Calculated properties

Task: estimate the ωB97M-V//ωB97X-D3(BJ) result for the gas-phase dissociation Ru(N2)⁻ → Ru⁻ + N2 (remark: not checked against measurements; unsure, as CCSD(T) disagrees; spin-contaminated; an atom's spin-orbit lowering may be too small).
Answer: E_diss at 0 K 0.33 eV

Task: estimate the ωB97M-V//ωB97X-D3(BJ) result for the gas-phase dissociation AcOEt⁺ → OAc⁺ (rearranged) + C2H5 (parent molecule: ethyl acetate) (remark: not checked against measurements).
Answer: E_diss at 0 K 1.55 eV

Task: estimate the ωB97M-V//ωB97X-D3(BJ) result for the gas-phase dissociation WHF⁻ → WH⁻ + F (remark: not checked against measurements; a ground state's spin is unsure).
Answer: E_diss at 0 K 5.98 eV

Task: estimate the ωB97M-V//ωB97X-D3(BJ) result for the gas-phase dissociation SiMe3⁺ → SiMe2⁺ + CH3 (remark: not checked against measurements).
Answer: E_diss at 0 K 4.27 eV

Task: estimate the ωB97M-V//ωB97X-D3(BJ) result for the gas-phase dissociation POCl3⁻ → PCl3⁻ + O (remark: not checked against measurements).
Answer: E_diss at 0 K 5.56 eV

Q: What does ωB97M-V//ωB97X-D3(BJ) give for the gas-phase dissociation nPrCOOH⁺ (rearranged) → CH3CH2CHC(O)OH + H⁺ (parent molecule: butyric acid) (remark: not checked against measurements)?
A: The E_diss at 0 K is 8.08 eV.

Q: What does ωB97M-V//ωB97X-D3(BJ) give for the gas-phase dissociation B(NMe3)⁺ → B⁺ + NMe3 (remark: not checked against measurements)?
A: The E_diss at 0 K is 4.10 eV.

Task: estimate the ωB97M-V//ωB97X-D3(BJ) result for loss of F⁻ from gaseous OsO2F⁻ to give OsO2 (remark: not checked against measurements).
Answer: E_diss at 0 K 4.32 eV

Q: What does ωB97M-V//ωB97X-D3(BJ) give for the gas-phase dissociation RhCp(cod)⁻ → Rh(cod)⁻ + Cp (cod: 1,5-cyclooctadiene) (remark: not checked against measurements; a ground state's spin is unsure; the ion is at best metastable)?
A: The E_diss at 0 K is 3.65 eV.

Q: What does ωB97M-V//ωB97X-D3(BJ) give for the gas-phase dissociation Au(N2)⁺ (rearranged) → Au⁺ + N2 (remark: not checked against measurements)?
A: The E_diss at 0 K is 1.01 eV.

Task: estimate the ωB97M-V//ωB97X-D3(BJ) result for the gas-phase dissociation Hf(MeCp)2Me(OMe)⁺ → Hf(MeCp)Me(OMe) + MeCp⁺ (remark: not checked against measurements; a ground state's spin is unsure).
Answer: E_diss at 0 K 4.62 eV

Task: estimate the ωB97M-V//ωB97X-D3(BJ) result for the gas-phase dissociation ZnMe(SH)⁻ → Zn(SH)⁻ + CH3 (remark: not checked against measurements).
Answer: E_diss at 0 K 1.41 eV

Task: estimate the ωB97M-V//ωB97X-D3(BJ) result for the gas-phase dissociation SiCpF3⁺ → SiCpF2⁺ (rearranged) + F (remark: not checked against measurements).
Answer: E_diss at 0 K 4.91 eV

Task: estimate the ωB97M-V//ωB97X-D3(BJ) result for the gas-phase dissociation TaCl5(SMe2)⁺ (in loosely held pieces) → TaCl5 + Me2S⁺ (remark: not checked against measurements; DFT may falsely share the charge between the ion's pieces).
Answer: E_diss at 0 K 0.57 eV

Q: What does ωB97M-V//ωB97X-D3(BJ) give for the gas-phase dissociation SeH(iPr)⁺ → SeH + iPr⁺ (remark: not checked against measurements)?
A: The E_diss at 0 K is 1.16 eV.

Q: What does ωB97M-V//ωB97X-D3(BJ) give for the gas-phase dissociation CoFCl⁺ → CoCl⁺ + F (remark: not checked against measurements)?
A: The E_diss at 0 K is 2.81 eV.

Task: estimate the ωB97M-V//ωB97X-D3(BJ) result for the breakup of the free negative ion CrOF3⁻ into CrOF2⁻ and F fragments (remark: not checked against measurements; unsure, as CCSD(T) disagrees; the double hybrid and the other functionals disagree).
Answer: E_diss at 0 K 5.02 eV

Task: estimate the ωB97M-V//ωB97X-D3(BJ) result for the gas-phase dissociation SiCl2(NMe2)2⁻ → SiCl2(NMe2)⁻ + NMe2 (remark: not checked against measurements; the ion is at best metastable; a dipole-bound anion wouldn't show in this basis).
Answer: E_diss at 0 K 1.59 eV

Q: What does ωB97M-V//ωB97X-D3(BJ) give for the gas-phase dissociation MoCpMe(CO)3⁺ → MoMe(CO)3 + Cp⁺ (remark: not checked against measurements)?
A: The E_diss at 0 K is 5.33 eV.

Task: estimate the ωB97M-V//ωB97X-D3(BJ) result for the gas-phase dissociation SiCpF2⁻ (rearranged) → SiF2⁻ + Cp (remark: not checked against measurements).
Answer: E_diss at 0 K 2.98 eV

Task: estimate the ωB97M-V//ωB97X-D3(BJ) result for loss of Br⁻ from gaseous MoBr4⁻ to give MoBr3 (remark: not checked against measurements).
Answer: E_diss at 0 K 2.47 eV

Q: What does ωB97M-V//ωB97X-D3(BJ) give for VO(OH)2⁻(g) → VO(OH)(g) + OH⁻(g) (remark: not checked against measurements; unsure, as CCSD(T) disagrees)?
A: The E_diss at 0 K is 4.22 eV.

Q: What does ωB97M-V//ωB97X-D3(BJ) give for the gas-phase dissociation As(OMe)3⁻ → As(OMe)2 + OCH3⁻ (remark: not checked against measurements; the ion is at best metastable)?
A: The E_diss at 0 K is 1.51 eV.

Task: estimate the ωB97M-V//ωB97X-D3(BJ) result for S loss from WSF3⁺ to give WF3⁺ in the gas phase (remark: not checked against measurements; a ground state's spin is unsure; spin-contaminated).
Answer: E_diss at 0 K 5.10 eV

Task: estimate the ωB97M-V//ωB97X-D3(BJ) result for the gas-phase dissociation AlH(OSiH3)⁺ → AlH + SiH3O⁺ (rearranged) (remark: not checked against measurements).
Answer: E_diss at 0 K 3.39 eV

Task: estimate the ωB97M-V//ωB97X-D3(BJ) result for the gas-phase dissociation Sn(OMe)⁺ → Sn + OCH3⁺ (rearranged) (remark: not checked against measurements; an atom's spin-orbit lowering may be too small).
Answer: E_diss at 0 K 3.85 eV

Q: What does ωB97M-V//ωB97X-D3(BJ) give for the gas-phase dissociation Hacac⁻ → CH3C(OH)CHCO⁻ (rearranged) + CH3 (parent molecule: acetylacetone (enol)) (remark: not checked against measurements; more diffuse functions might bind the anion more; the ion is at best metastable; a dipole-bound anion wouldn't show in this basis)?
A: The E_diss at 0 K is 0.83 eV.

Q: What does ωB97M-V//ωB97X-D3(BJ) give for the ScCl3⁻ + CO dissociation channel of gas-phase ScCl3(CO)⁻ (remark: not checked against measurements)?
A: The E_diss at 0 K is 0.64 eV.

Task: estimate the ωB97M-V//ωB97X-D3(BJ) result for the gas-phase dissociation TaPhF4⁻ → TaPhF3 + F⁻ (remark: not checked against measurements).
Answer: E_diss at 0 K 4.00 eV

Task: estimate the ωB97M-V//ωB97X-D3(BJ) result for the gas-phase dissociation CuCl(PH3)⁻ → CuCl⁻ + PH3 (remark: not checked against measurements).
Answer: E_diss at 0 K 0.43 eV

Task: estimate the ωB97M-V//ωB97X-D3(BJ) result for the gas-phase dissociation SiHEt⁺ → SiEt⁺ + H (remark: not checked against measurements).
Answer: E_diss at 0 K 1.77 eV

Task: estimate the ωB97M-V//ωB97X-D3(BJ) result for the MoO2(NH2)⁻ + NH2 dissociation channel of gas-phase MoO2(NH2)2⁻ (remark: not checked against measurements).
Answer: E_diss at 0 K 3.20 eV